First-principles data

| formula | space group | case | method | E_vac − EF [eV] |
|---|---|---|---|---|
| Bi2O2S (100) | #139 | film thickness 5.7 Å | HSE03 | 4.69 |
| TiTaRu2 | P4/mmm | (110) surface, 8.7 Å film | PBEsol | 4.66 |
| orthorhombic NiSiTi (100) | - | film thickness 12.3 Å | PBE+rVV10L | 4.77 |
| Bi3SSe2 (11-20) | #164 | film thickness 9.0 Å | PBE | 3.61 |